DFT results

crystal  space group  case  functional  result
monoclinic Cs₃La₃Si₂I₄  Cc, no. 9  biaxially strained by +1% in the (001) plane  GGA-PBE  lattice parameter a 10.35 Å; unit-cell parameter b 14.67 Å; cell length c 15.49 Å; crystal density 4.093 g/cm^3; average nearest-neighbour interatomic distance 3.255 Å; shortest I nearest-neighbour distance 3.267 Å
orthorhombic ordered Hf₀.₅Zr₀.₅MoSi  Pmc2₁, no. 26  -  r²SCAN  lattice parameter a 3.505 Å; unit-cell parameter b 8.196 Å; cell length c 6.954 Å; crystal density 8.607 g/cm^3; average nearest-neighbour interatomic distance 2.588 Å; shortest Mo nearest-neighbour distance 2.512 Å